Computed values

Within optB88-vdW on rev-vdW-DF2 geometries, an ordered monolayer of the aminosilane C10H17NSi (O-H* + R-SiMe2(NMe2) → O-SiMe2R* + HNMe2, R = phenyl) on hydroxylated rutile SnO2(110), with 4.7 terminal OH and 4.7 bridging OH per nm² (remark: not checked against measurements; sensitive to the slab's thickness; a small difference, which magnifies errors) is found to have a differential reaction energy per molecule from 2.33 to 3.11 molecules/nm² (negative = favorable) of 1.0 eV.

An ordered monolayer of the thiol C6H6S (R-SH → RS* + ½ H2, R = phenyl) on (110) face of bare copper was studied in BEEF-vdW on rev-vdW-DF2 geometries (remark: not checked against measurements; without the metal adatoms that real thiolates bind; a thicker slab binds a little more weakly; a small difference, which magnifies errors), where its differential reaction energy per molecule from 3.72 to 4.46 molecules/nm² (negative = favorable) equals -1.4 eV.